Computed values

tetragonal Ba4H4At3Br in I4mm, tetragonal
functional: optB86b-vdW
calculated Eg: 2.76 eV

monoclinic InPS3 in C2/m, monoclinic
functional: sX-LDA
calculated Eg: 0.80 eV

rhombohedral ZnLi4N2 in R-3m, rhombohedral
functional: r2SCAN50
calculated Eg: 4.65 eV

rhombohedral Ta4Ti in R-3m, rhombohedral
functional: TM
calculated Eg: 0.00 eV